Simulation summary

crystal	symmetry	case	theory	remark	result
CoTe2	P-3m1	-	DFT (PBE)	-	near-Fermi-level density of states (DOS, window half-width ≈ 0.2 eV) 0.548 states/eV per atom; average electron speed at the Fermi level 5.244 10⁵ m/s
cubic EuTe (europium telluride)	Fm-3m	(001)-oriented surface, film thickness 9.6 Å	DFT (PBEsol)	doubtful	near-Fermi-level density of states (DOS, window half-width ≈ 0.2 eV) 0.703 states/eV per atom; spin polarization near the Fermi level 90.69 %
epsilon-Ag3Sn(100) surface	-	film thickness 7.1 Å	PBE+D3	doubtful: the k-mesh, or the interpolation on it, may be too coarse	near-Fermi-level density of states (DOS, window half-width ≈ 0.2 eV) 0.298 states/eV per atom
YGa2	-	thin (11-20)-oriented layer, roughly 13 angstroms thick	WC	-	near-Fermi-level density of states (DOS, window half-width ≈ 0.2 eV) 0.638 states/eV per atom
Al5N2P2As	R3m	-	RPBE	-	near-Fermi-level density of states (DOS, window half-width ≈ 0.2 eV) 0.066 states/eV per atom
orthorhombic TiVO4(100) surface	Pmn21	film thickness 8.7 Å	DFT (r2SCAN)	-	near-Fermi-level density of states (DOS, window half-width ≈ 0.2 eV) 0.164 states/eV per atom; spin polarization near the Fermi level 99.98 %; largest atomic spin magnetic moment 0.915 μB
monoclinic Ru2CuAl6(100) surface	C2/m	film thickness 8.4 Å	DFT (PBEsol)	-	near-Fermi-level density of states (DOS, window half-width ≈ 0.2 eV) 0.364 states/eV per atom
TlPb	-	thin (11-20)-oriented layer, film thickness ~10 Å, {110}-oriented with respect to the parent cubic axes, Sn in place of the outermost Pb	DFT (PBE)	-	near-Fermi-level density of states (DOS, window half-width ≈ 0.2 eV) 0.544 states/eV per atom
orthorhombic ruthenium diboride(100) surface	-	film thickness 4.3 Å	DFT (r2SCAN)	doubtful	near-Fermi-level density of states (DOS, window half-width ≈ 0.2 eV) 0.388 states/eV per atom
NbMn	-	thin (010)-oriented layer, film thickness ~11 Å, {110}-oriented with respect to the parent cubic axes, Fe in place of the outermost Mn	DFT (LDA)	-	near-Fermi-level density of states (DOS, window half-width ≈ 0.2 eV) 1.101 states/eV per atom; spin polarization near the Fermi level 16.63 %; largest atomic spin magnetic moment 1.415 μB
L12 Pt3Mn(111) surface	Pm-3m	film thickness 9.1 Å	DFT (PBE)	-	near-Fermi-level density of states (DOS, window half-width ≈ 0.2 eV) 1.014 states/eV per atom; spin polarization near the Fermi level 0.39 %; largest atomic spin magnetic moment 3.973 μB
rhombohedral NiHg2CdPb2	R-3m	-	DFT (PBEsol)	-	near-Fermi-level density of states (DOS, window half-width ≈ 0.2 eV) 0.469 states/eV per atom
body-centered cubic tantalum(001) surface	-	film thickness 6.6 Å	DFT (PBE)	-	near-Fermi-level density of states (DOS, window half-width ≈ 0.2 eV) 1.204 states/eV per atom
orthorhombic TiMo(010) surface	Cmmm	film thickness 11.7 Å	DFT (PBEsol)	-	near-Fermi-level density of states (DOS, window half-width ≈ 0.2 eV) 1.223 states/eV per atom
D019 Mg3Sn	-	-	DFT (PBEsol)	-	near-Fermi-level density of states (DOS, window half-width ≈ 0.2 eV) 0.471 states/eV per atom
orthorhombic TiCrO4(100) surface	Cmmm	film thickness 9.6 Å	DFT (PBEsol)	-	near-Fermi-level density of states (DOS, window half-width ≈ 0.2 eV) 0.386 states/eV per atom; spin polarization near the Fermi level 100 %; largest atomic spin magnetic moment 1.716 μB
Mo3CrN4	P-6m2	(11-20) surface, 7.0 Å film	DFT (r2SCAN)	doubtful	near-Fermi-level density of states (DOS, window half-width ≈ 0.2 eV) 0.480 states/eV per atom
LaScTe	P4/nmm	(100) surface, 4.4 Å film	DFT (PBE)	-	near-Fermi-level density of states (DOS, window half-width ≈ 0.2 eV) 1.672 states/eV per atom
orthorhombic WMoN2(100) surface	Imm2	film thickness 4.3 Å	rev-vdW-DF2	-	near-Fermi-level density of states (DOS, window half-width ≈ 0.2 eV) 0.657 states/eV per atom
cubic Ag (silver)	Fm-3m	-	DFT (LDA)	-	near-Fermi-level density of states (DOS, window half-width ≈ 0.2 eV) 0.249 states/eV per atom; average electron speed at the Fermi level 14.71 10⁵ m/s
PtNiGeSi	P4mm	(110) surface, 4.8 Å film	revPBE	-	near-Fermi-level density of states (DOS, window half-width ≈ 0.2 eV) 0.276 states/eV per atom
Ag2F	P-3m1	(11-20) surface, 7.2 Å film	DFT (LDA)	-	near-Fermi-level density of states (DOS, window half-width ≈ 0.2 eV) 0.139 states/eV per atom
tetragonal LaRu2P2(101) surface	I4/mmm	film thickness 11.3 Å	DFT (LDA)	-	near-Fermi-level density of states (DOS, window half-width ≈ 0.2 eV) 0.715 states/eV per atom
orthorhombic TiPdSi2	Pmc21	-	DFT (PBE)	-	near-Fermi-level density of states (DOS, window half-width ≈ 0.2 eV) 0.444 states/eV per atom